Computed values

[PBEsol ΔSCF on r2SCAN+rVV10 geometries] adsorbate-free Ge(100) with buckled Ge-Ge dimers in a p(2×2) arrangement, C atom (in C4H10AlO; bonded to H, O and 2 C) of the adsorbed product of the step AlMe2(OiPr) → AlMe(OiPr)* + Me*, adsorbate coverage of 0.78 per nm² (remark: its lab check passed, but had no case like this; the product may have lower forms; less sure, as electrons probably drifted into a level that the hole pulls down): EB(C 1s) (adsorbate-free surface E_vac = 0, calibrated to one experimental line) = 291.67 eV